Calculated properties

We ran PET-MAD-S 1.6 (machine-learned potential) on ordered Sc0.5In0.5N (P4/mmm) and found that its Debye temperature derived from elastic moduli is 632.7 K.